First-principles data

1. monoclinic GaIn2PAs2 [#8], +1% biaxial strain parallel to (001): r2SCAN+D4 mean atomic volume 25.6 Å³ per atom
2. orthorhombic InCd2O [#63]: MACE-MPA-0 (machine-learned potential) mean atomic volume 20.0 Å³ per atom
3. trigonal ordered Sn0.5Ge0.5S2 [#164]: rVV10 mean atomic volume 22.0 Å³ per atom
4. orthorhombic Mo4TaTi [#38], +2.4% axial strain in the [001] direction: PBE mean atomic volume 16.3 Å³ per atom